DFT results

formula  space group  system  theory  ¹⁷O Fermi contact term [MHz]  uniaxial hyperfine constant b of the oxygen-17 nucleus (A∥ = a + 2b) [MHz]  CQ(¹⁷O) [MHz]  atomic spin population (Voronoi partitioning) [electrons]
alpha-quartz SiO2  P3221  N on O's site next to Sn on Si's site, charge 0, spin 1/2, about C1 symmetry, nucleus: O with 2 Si at 1.62 Å, 2.79 Å from the atom with the most spin  PBEsol on HSE06 geometries  1.66  -2.32  -4.82  0.012